Crystal & Space group & Theory & Remark & Result \\
\hline
KRbCo4Se4 & Cmmm & HSE06 hybrid DFT & doubtful & formation enthalpy -0.8 eV atom⁻¹ \\
MnCo3Fe6Ni6 & I4mm & DFT (PBEsol) & - & cell volume per atom 11 Å3/atom \\